Calculated properties

TiMoS2Te2 [P-6m2] by r2SCAN+rVV10 => density of states within about 0.2 eV of the Fermi energy 0.515 states/eV per atom